compound, system, method, remark, bond length O-Si [Å], bond length O-Hf (to the adsorbate) [Å]
α-cristobalite SiO₂(101) slab with single (Q3) silanols at a coverage of 4.9 nm⁻², "surface O atom (bonded to Si, and to Hf of the adsorbate; 0.3 Å below the adsorbate-free surface's top heavy atom) beside the adsorbed product of the step O-Hf(NEtMe)3* + MeOH → O-Hf(NEtMe)2(OMe)* + HNEtMe (earlier: Hf(NEtMe)4 binds at O-H and loses NEtMe as HNEtMe), surface coverage 0.61 nm⁻²", r²SCAN+rVV10, the product may have lower forms, 1.59, 1.98